According to DFT (PBE), ZrTaNb2N4 (space group Pmm2) (-2% equibiaxial strain in (001)) has a density of states within about 0.2 eV of the Fermi level of 0.327 states/eV per atom.
At the PBE+D3(BJ) level, InSbTe3 (space group R3m) (remark: doubtful) shows a density of states within about 0.2 eV of the Fermi level of 0.170 states/eV per atom.